DFT results

At the DFT (r2SCAN) level, Y2Ta4In3C3 in C2/c shows a Ta–C nearest-neighbor distance of 2.15 Å, an Y–C nearest-neighbor distance of 2.51 Å and a shortest In–In bond length of 2.92 Å. At the r²SCAN+rVV10 level, BaSr3Te4 in Pm-3m shows a hydrostatic pressure coefficient of the energy gap of -69.5 meV/GPa, a calculated ∂Eg/∂(ln V) of 2.46 eV, a calculated hydrostatic deformation potential of the lowest direct gap (dE/d ln V) of 2.46 eV and a bulk modulus of elasticity of 35.4 GPa.